First-principles data

When Na substituting for Zr in CrB-type ZrAl (Cmcm) (1 in 12) is calculated with PET-OMat-S (machine-learned potential), the energy of substitution is 2.21 eV.

When As substituting for Co in Co2AlSi2 (P-3m1) (1 in 12) is calculated with TM (remark: doubtful: it includes the strain energy of another functional's geometry), the energy of substitution is 3.71 eV.

We ran r2SCAN on Ca substituting for Mg (10-fold site) in BaMg8Al4 (I4/mmm) (1 in 32) and found that its energy of substitution is 0.33 eV.

When a chlorine dopant on a fluorine site (Cl_F) (site 2 of 4) in BaBr2F8 (I-4) (1 in 32) is calculated with WC (remark: doubtful: it includes the strain energy of another functional's geometry), the energy of substitution is 1.73 eV.

When a cadmium dopant on a zinc site (Cd_Zn) (site 2 of 2) in MgZn2O3 (P21/m) (1 in 8) is calculated with r2SCAN, the energy of substitution is 1.26 eV.

When a tungsten dopant on a titanium site (W_Ti) (site 2 of 3) in Ti3TaGa2N2 (P3m1) (1 in 12) is calculated with r²SCAN+rVV10, the energy of substitution is 2.41 eV.

When a lead dopant on an indium site (Pb_In) (next to 1 In and 3 S) in ordered In0.75Ga0.25Se0.25S0.75 (Pm) (1 in 12) is calculated with r2SCAN, the energy of substitution is 1.40 eV.

When a hafnium dopant on a lithium site (Hf_Li) in LiZr3 (I4/mmm) (1 in 8) is calculated with SevenNet-l3i5 (machine-learned potential), the energy of substitution is -0.49 eV.

When an antimony dopant on an iridium site (Sb_Ir) in Nb3Ir (Pm-3n) (1 in 8) is calculated with PET-OMAD-S (machine-learned potential), the energy of substitution is 0.78 eV.

We ran HSE06 on an arsenic dopant on a tin site (As_Sn) (site 3 of 3) in AuCuSn2 (P-1) (1 in 12) and found that its energy of substitution is 0.50 eV.

When a magnesium dopant on a zinc site (Mg_Zn) (next to 2 Pd and 10 Zn) in PdZn8 (I4/mmm) (1 in 24) is calculated with PBEsol, the energy of substitution is -0.12 eV.

We ran HSE06 on a cadmium dopant on a tin site (Cd_Sn) in Zr4NiSn (P4/mcc) (1 in 4) and found that its energy of substitution is 1.49 eV.